DFT results

crystal  space group  system  method  remark  result
ordered CsYS$_{1.5}$Te$_{0.5}$  #156  (11-20) surface plane, film 4.1 angstroms in thickness  HISS+SOC  -  valence band maximum below the vacuum level 5.29 eV
Ta$_{3}$MoS$_{7}$Se  #160  neutral point defect V$_\text{Ta}$ (site 3 of 3), 36-atom host supercell, chemical potentials taken from the elemental phases  rVV10  -  formation energy 5.17 eV
RbK2Bi  Fm-3m, No. 225  Rb-site Ba, 1 in every 8 substituted  TASK  -  computed largest energy gap near the Fermi level 1.515 eV; computed HOMO-LUMO gap 0.195 eV
PdNi$_{2}$Si$_{2}$  #127  neutral point defect Pd$_\text{Ni}$, periodic cell with 30 atoms  r2SCAN meta-GGA  -  average outward displacement of the defect's nearest neighbors 0.048 angstrom; max. displacement of host atoms 0.093 angstrom
BaEuTi$_{2}$O$_{5}$  #107  -  r2SCAN meta-GGA  -  formation energy -3.16 eV/atom
Mg$_{3}$La  -  (0001) film, ~8 Å thick  GGA-PBEsol  -  unit-cell edge length a 6.853 angstrom; mean nearest-neighbor separation 3.226 angstrom; height difference Δz between the highest and lowest atoms 5.514 angstrom
Zr2Br3Cl3  P-62m  -  rVV10  -  density of states within about 0.4 eV of the Fermi energy 0.676 states/eV per atom
ScAlTa2O8  Cmmm  (010) surface, 10.1 Å film  r2SCAN+rVV10  -  valence band maximum below the vacuum level 7.26 eV
HfPdCu  I4mm  (110) surface, 11.9 Å film  GGA-PBEsol  -  density of states within about 0.2 eV of the Fermi energy 0.530 states/eV per atom
Ni$_{3}$AsS  #26  (110) surface plane, film 9.5 angstroms in thickness  GGA-PBEsol  -  density of states within about 0.2 eV of the Fermi energy 0.757 states/eV per atom
InScO3  P63/mmc  (11-20) surface, 6.9 Å film  GGA-PBEsol  -  computed band-gap energy 2.02 eV
RhPtGe  #216  (110) surface plane, film 4.1 angstroms in thickness  r2SCAN meta-GGA  -  mean nearest-neighbor separation 2.493 angstrom; film thickness measured between the outermost atomic centers 2.215 angstrom; shortest interatomic distance 2.491 angstrom
PdPb$_{2}$  #140  (100) surface plane, film 6.9 angstroms in thickness  HSE06 hybrid DFT  doubtful  work function φ 3.54 eV
moissanite-6H (SiC)  -  point defect Te$_\text{Si}$ (site 1 of 3), substituted fraction x = 1/24  r2SCAN meta-GGA  -  ΔE$_{sub}$ 7.89 eV
NiAu2Zn3  P4/mmm  (101) surface, 8.6 Å film  r2SCAN meta-GGA  -  work function φ 4.37 eV
L12 PtNi$_{3}$  #221  point defect Nb$_\text{Pt}$, substituted fraction x = 1/8  r2SCAN meta-GGA  -  ΔE$_{sub}$ 0.10 eV
TiW$_{2}$  #139  -  r2SCAN meta-GGA  -  unit-cell edge length a 3.164 angstrom; unit-cell parameter c 9.550 angstrom; mass density 14.44 g/cm³; mean nearest-neighbor separation 2.711 angstrom; shortest interatomic distance 2.676 angstrom
In7GaSe8  R3m  -  PET-MAD-S 1.6+D3(BJ) (machine-learned potential)  without LO-TO splitting  maximum zone-center phonon frequency (no LO-TO splitting) 256 1/cm
ordered Sc$_{0.4}$In$_{0.4}$Ga$_{0.2}$N  #12  (100) surface plane, film 13.8 angstroms in thickness  r2SCAN meta-GGA  -  work function φ 5.27 eV
ordered LaSe$_{1.5}$S$_{0.5}$  #44  -  r2SCAN meta-GGA  -  cell volume per atom 29.1 Å³/atom
MgCu2In  P63/mmc  Ni substituting for Cu, 1 in 12  GGA-PBEsol  -  density of states within about 0.4 eV of the Fermi energy 0.310 states/eV per atom
V2Nb3Ta2C7  R3m  Ge substituting for C (site 6 of 7), 4.76% Ge  GGA-PBEsol  -  density of states within about 0.4 eV of the Fermi energy 0.431 states/eV per atom
Mg$_{2}$HgS$_{3}$  #43  -  r2SCAN+D3(BJ)-ATM  doubtful: it includes the strain energy of another functional's geometry  formation energy -1.22 eV/atom
TaVGe  P4/nmm  (100) surface, 3.6 Å film  PBEsol+DMFT  -  maximum PM-phase persistent d-shell moment 0.532 μ_B; max. instantaneous d moment 2.039 μ_B; quasiparticle mass enhancement factor m*/m$_{b}$ 1.273
Si$_{2}$SO$_{3}$  #5  -  r2SCAN meta-GGA  -  bulk modulus K 32 GPa
V$_{11}$Ir  #71  (001) surface plane, film 18.7 angstroms in thickness  r2SCAN+SOC  doubtful: it includes the strain energy of another functional's geometry  E$_{surf}$ 2.94 J/m²
TiFeCuAl  #216  neutral point defect Cu$_\text{Ti}$, 32-atom host supercell, chemical potentials taken from the elemental phases  r2SCAN meta-GGA  -  formation energy -1.05 eV
Ti3TaRu2  P4/mmm  -  GGA-PBEsol  without LO-TO splitting  maximum zone-center phonon frequency (no LO-TO splitting) 345 1/cm
BaPdAs  -  (11-20) film, about 9 Å thick  r2SCAN meta-GGA  -  work function φ 3.27 eV
Pd$_{3}$AgS$_{4}$  #84  point defect Se$_\text{S}$, substituted fraction x = 1/16  r2SCAN+D3(BJ)+SOC  doubtful: it includes the strain energy of another functional's geometry  ΔE$_{sub}$ 0.31 eV
Be$_{2}$Zn$_{3}$SSe$_{4}$  #119  (100) surface plane, film 7.6 angstroms in thickness  HISS  -  valence band maximum below the vacuum level 6.54 eV
EuGa  #12  -  GGA-PBEsol  without LO-TO splitting  maximum zone-center phonon frequency (no LO-TO splitting) 160 1/cm